DFT results

Task: estimate the GGA-PBEsol result for PtPdNi2Si4 (space group Pm) (+0.8% biaxial strain in the (001) plane).
Answer: average DOS within approximately ±0.2 eV of the Fermi level 0.254 states/eV per atom, ΔE vs. the undeformed cell 1.539 meV/atom and ⟨σ_∥⟩ (tension positive) 2.245 GPa